Si vacancy with added 3 H near the interface of SiO2 on 4H-SiC(11-20), Δz = 2.3 Å into 4H-SiC from interface 1 by DFT-r2SCAN (remark: one site in one model; the defect moves or rebonds away from this site; not checked against measurements) → binding energy (positive if bound) relative to 3 free H atoms (charge -1 before and after) 11.97 eV
a Si vacancy with added 3 H near the interface of HfO2/SiO2 on Si0.75Ge0.25(001) strained to Si, 3.1 Å into the Si0.75Ge0.25 from interface 1, the upper (001) face of Si0.75Ge0.25 against SiO2 by DFT-r2SCAN (remark: one site in one model; the defect moves or rebonds away from this site; not checked against measurements) → binding energy (positive if bound) relative to 3 free H atoms (Fermi level at mid-gap of Si0.75Ge0.25) 9.08 eV, binding energy (positive if bound) relative to 3 free H atoms (Fermi level at the CBM of Si0.75Ge0.25) 8.60 eV